Simulation summary

hybrid DFT (HSE06) predicts that the point defect Tl(Cd) in tetragonal AgCuCdGeSe₄ in #82 (substitution level 1/4) (remark: doubtful: it includes the strain energy of another functional's geometry) has an energy of substitution of 1.29 eV.